GeSi<sub>5</sub>W<sub>3</sub> (I4mm, tetragonal)
functional: SevenNet-l3i5 (machine-learned potential)
remark: without LO-TO splitting
highest optical phonon frequency at Γ: 484 cm⁻¹

CeAg3Bi2 (P-3m1)
functional: DFT-LDA
remark: doubtful: it includes the strain energy of another functional's geometry
formation enthalpy: -0.17 eV atom⁻¹

rutile O<sub>2</sub>W (P4<sub>2</sub>/mnm, tetragonal), +1% biaxial strain in the (100) plane
functional: r2SCAN meta-GGA
length of lattice vector c: 2.713 angstrom
theoretical density: 10.68 g/cm3
average nearest-neighbor distance: 1.972 angstrom
minimum distance from W to its nearest neighbors: 1.972 angstrom
maximum distance from W to its first-shell neighbors: 2.057 angstrom
strain along the (100) plane normal: -1.145 %
measured: unstrained O2W (monoclinic, P21/c): density = 10.8 g/cm³ (298 K)

NbS<sub>2</sub> (Pa-3, cubic)
functional: r2SCAN+D3(BJ)
density of states within about 0.4 eV of the Fermi energy: 0.895 states/eV per atom
arithmetic mean of the Voigt and Reuss shear moduli: 38.33 GPa
Young's modulus (Voigt–Reuss–Hill average): 104.7 GPa
E − E(P63/mmc): 389.2 meV per atom
Hill-averaged Poisson ratio: 0.366
speed of sound (longitudinal, polycrystalline): 6.226 km/s